{"formula": "rutile PtO₂", "xc": "DFT (r2SCAN)", "ε2^inter(0.5 eV)": 4.2, "ε2^inter(0.75 eV)": 2.0, "ε2^inter(1 eV)": 1.2, "ε2^inter(1.25 eV)": 0.90, "ε2^inter(1.5 eV)": 0.80, "ε2^inter(2 eV)": 1.4}